Relaxed structures from a DFT study of these cases:
- S in place of one Co atom 0.2 Å below the Al/Co-terminated CoAl(110) surface
- S in place of one Co atom 2.1 Å below the Al/Co-terminated CoAl(110) surface
- S in place of one Co atom 4.1 Å below the Al/Co-terminated CoAl(110) surface

They can include metastable forms, forms that only their symmetry keeps from distorting, and reference structures, such as a clean host or a free molecule. Many lattices were held, and may come from another functional. Learned potentials proposed many of the starting structures, and made any amorphous part.

A slab (36 Al, 35 Co and 1 S atoms), relaxed in rev-vdW-DF2 with the first 24 atoms held:
72
Lattice="8.509 0 0 -2.8363 8.0223 0 0 0 23.5" pbc="T T F"
Al 0 0 5.5
Co 6.145 0.669 5.5
Al 3.782 1.337 5.5
Co 1.418 2.006 5.5
Al -0.945 2.674 5.5
Co 5.2 3.343 5.5
Al 2.836 4.011 5.5
Co 0.473 4.68 5.5
Al -1.891 5.348 5.5
Co 4.255 6.017 5.5
Al 1.891 6.685 5.5
Co -0.473 7.354 5.5
Co 4.255 0 7.506
Al 1.891 0.669 7.506
Co -0.473 1.337 7.506
Al 5.673 2.006 7.506
Co 3.309 2.674 7.506
Al 0.945 3.343 7.506
Co -1.418 4.011 7.506
Al 4.727 4.68 7.506
Co 2.364 5.348 7.506
Al 0 6.017 7.506
Co -2.364 6.685 7.506
Al 3.782 7.354 7.506
Al 0 0.002 9.509
Co 6.145 0.67 9.512
Al 3.78 1.336 9.503
Co 1.414 2.005 9.509
Al -0.947 2.677 9.51
Co 5.2 3.342 9.514
Al 2.837 4.01 9.502
Co 0.472 4.681 9.514
Al -1.888 5.343 9.508
Co 4.26 6.016 9.509
Al 1.893 6.686 9.503
Co -0.473 7.351 9.512
Al 1.89 0.662 11.522
Co -0.477 1.351 11.511
Al 5.672 2.011 11.527
Co 3.3 2.668 11.496
Al 0.94 3.346 11.524
Co -1.419 4.012 11.535
Al 4.728 4.677 11.526
Co 2.374 5.35 11.497
Al 0.003 6.016 11.528
Co -2.358 6.672 11.505
Al 3.788 7.35 11.522
Co 1.421 8.02 11.506
Co 6.155 0.679 13.498
Al 3.777 1.33 13.514
Co 1.408 2.009 13.501
Co 5.195 3.349 13.515
Al 2.835 4.008 13.51
Co 0.469 4.687 13.511
Co 4.274 6.008 13.53
Al 1.902 6.683 13.516
Co -0.482 7.335 13.531
Al -2.835 8.021 13.465
Al -0.961 2.721 13.615
Al -1.886 5.333 13.581
Co -0.438 1.239 15.397
Co 3.371 2.691 15.429
Co 2.329 5.316 15.43
Co 1.407 8.007 15.43
Co -2.399 6.796 15.488
Al 1.952 0.701 15.639
Al 5.702 1.976 15.592
Al 0.957 3.301 15.592
Al 3.72 7.321 15.634
Al 4.731 4.674 15.667
Al 0.003 5.99 15.666
S -1.872 5.296 16.992

A slab (36 Al, 35 Co and 1 S atoms), relaxed in rev-vdW-DF2 with the first 24 atoms held:
72
Lattice="8.509 0 0 -2.8363 8.0223 0 0 0 23.5" pbc="T T F"
Al 0 0 5.5
Co 6.145 0.669 5.5
Al 3.782 1.337 5.5
Co 1.418 2.006 5.5
Al -0.945 2.674 5.5
Co 5.2 3.343 5.5
Al 2.836 4.011 5.5
Co 0.473 4.68 5.5
Al -1.891 5.348 5.5
Co 4.255 6.017 5.5
Al 1.891 6.685 5.5
Co -0.473 7.354 5.5
Co 4.255 0 7.506
Al 1.891 0.669 7.506
Co -0.473 1.337 7.506
Al 5.673 2.006 7.506
Co 3.309 2.674 7.506
Al 0.945 3.343 7.506
Co -1.418 4.011 7.506
Al 4.727 4.68 7.506
Co 2.364 5.348 7.506
Al 0 6.017 7.506
Co -2.364 6.685 7.506
Al 3.782 7.354 7.506
Al 0 0.003 9.506
Co 6.148 0.664 9.527
Al 3.791 1.337 9.51
Co 1.42 2.003 9.512
Al 7.557 2.667 9.51
Co 5.198 3.347 9.519
Al 2.832 4.011 9.5
Co 0.456 4.67 9.495
Al -1.89 5.351 9.498
Co 4.253 6.021 9.524
Al 1.892 6.687 9.505
Co -0.457 7.364 9.496
Co 4.273 0.002 11.53
Al 1.9 0.666 11.523
Co 8.023 1.321 11.53
Al 5.666 2.027 11.542
Co 3.315 2.684 11.51
Al 0.923 3.326 11.511
Co 7.077 4.018 11.513
Al 4.714 4.721 11.548
Co 2.331 5.332 11.476
Al 0.018 6.024 11.503
Co -2.327 6.701 11.473
Al 3.794 7.318 11.587
Co 6.118 0.743 13.521
Al 3.769 1.343 13.538
Co 1.387 1.957 13.515
Al -0.948 2.689 13.541
Al 2.749 3.922 13.481
Co 0.514 4.682 13.51
Al -1.769 5.359 13.47
Al 1.958 6.671 13.543
Co -0.468 7.347 13.514
Al 5.628 7.952 13.544
Co 5.169 3.42 13.607
S 4.481 5.399 14.427
Co 8.024 1.308 15.435
Co 1.429 8.011 15.435
Co 3.29 2.637 15.495
Co -1.412 4.018 15.482
Co 2.52 5.262 15.485
Co 6.092 6.516 15.495
Al 1.868 0.607 15.641
Al 0.061 5.987 15.645
Al 5.676 1.996 15.669
Al 0.935 3.323 15.659
Al 3.741 7.457 15.838
Al 4.803 4.386 16.533

A slab (36 Al, 35 Co and 1 S atoms), relaxed in rev-vdW-DF2 with the first 24 atoms held:
72
Lattice="8.509 0 0 -2.8363 8.0223 0 0 0 23.5" pbc="T T F"
Al 0 0 5.5
Co 6.145 0.669 5.5
Al 3.782 1.337 5.5
Co 1.418 2.006 5.5
Al -0.945 2.674 5.5
Co 5.2 3.343 5.5
Al 2.836 4.011 5.5
Co 0.473 4.68 5.5
Al -1.891 5.348 5.5
Co 4.255 6.017 5.5
Al 1.891 6.685 5.5
Co -0.473 7.354 5.5
Co 4.255 0 7.506
Al 1.891 0.669 7.506
Co -0.473 1.337 7.506
Al 5.673 2.006 7.506
Co 3.309 2.674 7.506
Al 0.945 3.343 7.506
Co -1.418 4.011 7.506
Al 4.727 4.68 7.506
Co 2.364 5.348 7.506
Al 0 6.017 7.506
Co -2.364 6.685 7.506
Al 3.782 7.354 7.506
Al 0.002 0.002 9.497
Co 6.147 0.662 9.525
Al 3.789 1.336 9.512
Co 1.418 2.007 9.512
Al 7.554 2.675 9.506
Co 5.195 3.344 9.52
Al 2.835 4.009 9.501
Co 0.461 4.674 9.502
Al 6.618 5.346 9.495
Co 4.254 6.018 9.527
Al 1.891 6.686 9.504
Co -0.457 7.36 9.504
Al 1.911 0.681 11.515
Co 8.021 1.328 11.504
Al 5.669 1.991 11.534
Co 3.315 2.685 11.517
Al 0.929 3.339 11.52
Co 7.065 4.02 11.517
Co 2.338 5.34 11.484
Al -0.005 6.012 11.516
Co -2.334 6.696 11.467
Co 1.439 8.007 11.547
Al 4.71 4.714 11.553
Al 3.793 7.314 11.571
Al -2.805 8.017 13.43
Co 1.418 2.018 13.513
Al 7.549 2.685 13.511
Co 5.193 3.324 13.497
Al 2.848 4.032 13.494
Co 0.446 4.682 13.505
Al 6.526 5.392 13.515
Al 1.916 6.608 13.531
Co -0.466 7.352 13.518
Co 6.148 0.615 13.605
Al 3.781 1.334 13.552
Co 8.041 1.3 15.378
Co 3.281 2.733 15.448
Co 6.985 4.048 15.411
Co 6.004 6.81 15.438
Co 2.19 5.138 15.517
Co 1.55 7.944 15.488
Al 1.948 0.684 15.609
Al 4.641 4.742 15.61
Al -0.124 6.016 15.575
S 3.905 7.651 15.581
Al 5.623 2.098 15.673
Al 0.823 3.275 15.672
Al 2.108 6.556 17.321

A slab (36 Al, 35 Co and 1 S atoms), relaxed in rev-vdW-DF2 with the first 24 atoms held:
72
Lattice="8.509 0 0 -2.8363 8.0223 0 0 0 23.5" pbc="T T F"
Al 0 0 5.5
Co 6.145 0.669 5.5
Al 3.782 1.337 5.5
Co 1.418 2.006 5.5
Al -0.945 2.674 5.5
Co 5.2 3.343 5.5
Al 2.836 4.011 5.5
Co 0.473 4.68 5.5
Al -1.891 5.348 5.5
Co 4.255 6.017 5.5
Al 1.891 6.685 5.5
Co -0.473 7.354 5.5
Co 4.255 0 7.506
Al 1.891 0.669 7.506
Co -0.473 1.337 7.506
Al 5.673 2.006 7.506
Co 3.309 2.674 7.506
Al 0.945 3.343 7.506
Co -1.418 4.011 7.506
Al 4.727 4.68 7.506
Co 2.364 5.348 7.506
Al 0 6.017 7.506
Co -2.364 6.685 7.506
Al 3.782 7.354 7.506
Al 0.015 0.005 9.496
Co 6.192 0.685 9.474
Al 3.787 1.316 9.548
Co 1.435 2.013 9.531
Al -0.936 2.676 9.508
Co 5.183 3.332 9.531
Al 2.829 4.033 9.534
Co 0.479 4.687 9.521
Al 6.6 5.331 9.501
Co 4.244 6.021 9.524
Al 1.884 6.711 9.5
Co -0.513 7.333 9.475
Al 1.908 0.679 11.52
Co 8.025 1.332 11.522
Al 5.642 1.984 11.52
Co 3.279 2.75 11.548
Co 7.07 3.968 11.527
Al -0.074 5.913 11.504
Co -2.313 6.674 11.523
Al 3.916 7.34 11.501
Al 0.943 3.347 11.552
Al 4.72 4.686 11.552
Co 2.336 5.441 11.621
S 1.538 7.691 12.05
Co 6.09 0.558 13.522
Co 1.418 1.978 13.522
Co 5.206 3.316 13.521
Co -0.365 7.311 13.519
Al -2.8 7.992 13.547
Al 7.54 2.61 13.553
Al 2.844 3.99 13.622
Co 0.465 4.624 13.562
Al -1.866 5.321 13.562
Co 4.295 5.993 13.559
Al 3.75 1.419 13.69
Al 1.958 6.479 13.937
Co 8.031 1.27 15.457
Co -1.403 3.966 15.467
Co -2.336 6.662 15.469
Co 4.247 0.007 15.598
Co 3.303 2.682 15.587
Al 1.889 0.643 15.702
Al 5.691 1.979 15.699
Al 0.914 3.256 15.717
Al 4.794 4.646 15.717
Co 2.422 5.173 15.7
Al 0.006 5.962 15.764
Al 3.804 7.296 15.764
